First-principles data

L12 Cu3Al by r²SCAN => enthalpy of formation -0.2 eV/atom [experiment: Cu3Al (phase not stated): formation enthalpy = -0.182 eV/atom (298 K)]
Cs2TeICl5 in #107 by PET-MAD-S 1.6 (machine-learned potential) => G_H 5.95 GPa, isotropic Young's modulus in the Voigt–Reuss–Hill (VRH) scheme 15.13 GPa, highest Γ-point phonon frequency of the simulation cell 266.0 cm-1, ν_VRH 0.271, longitudinal wave velocity of the polycrystalline aggregate 2.284 km/s, shear sound speed (polycrystalline) 1.280 km/s
VSn3 intermetallic in #139 by HSE => density of states N(E) averaged over approximately E_F ± 0.2 eV 0.386 states/eV per atom, spin polarisation of the electronic states near the Fermi level -5.83 %
La2O in P63mc by r²SCAN => ρ_calc 6.252 g cm⁻³, average nearest-neighbor distance 2.573 Å, unit-cell edge length a 3.792 Å, unit-cell parameter c 12.53 Å, average distance from the La site to its 3 nearest neighbors 2.575 Å